First-principles data

We ran B3LYP-D3(BJ) energies with OrbMol vibrations in transition-state theory and a hole-coating simulation on the methoxysilane MeOSiMe(t-Bu)2 at 350 °C and found that its log10 of the slower surface's coated share is -4.68.
When BCl3 at a temperature of 100 °C is calculated with B3LYP-D3(BJ) energies with OrbMol vibrations in transition-state theory and a hole-coating simulation, the log10 of the slower surface's coated share is -4.19.
When SiMe2Cl2, 100 °C is calculated with B3LYP-D3(BJ) energies with OrbMol vibrations in transition-state theory and a hole-coating simulation, the log10 of the slower surface's coated share is -5.91.
We ran B3LYP-D3(BJ) energies with OrbMol vibrations in transition-state theory and a hole-coating simulation on methyltris(dimethylamino)silane (200 °C) and found that its log10 of the slower surface's coated share is -10.6.